r2SCAN run on Mg2SiO4 (P-3m1), Se_Si center, 1 in 6 finished: substitution energy E_sub = 8.6 eV
PBEsol run on Fr2TlTaO4 (Imm2), neutral Tl-on-Ta antisite, 32-atom cell, from the pure elements finished: E_f = 11.3 eV
LDA run on MgCu2O3 (Pmmn) finished: DOS within ~0.4 eV of EF = 0.381 states/eV per atom
HISS run on NbNiAs (100) surface (Pnma), 6.2 Å film finished: work function φ = 5.0 eV